Calculations on the reaction AlCl3(g) → AlCl2* + Cl* (dissociative adsorption; AlCl2 goes to the C atom and Cl to the Si atom) at two bonded surface atoms (bare Si and bare C) on otherwise H-covered 4H-SiC(11-20) (1.07 nm² cell) with r2SCAN+rVV10 (remark: the saddle covers only a later part of the step) yield a saddle-point distance R(Al···C) of the bond formed in the reaction of 1.99 Å, a saddle-point distance R(Cl···Si) of the bond formed in the reaction of 2.15 Å and a TS bond length of the scissile Al-Cl bond of 2.79 Å.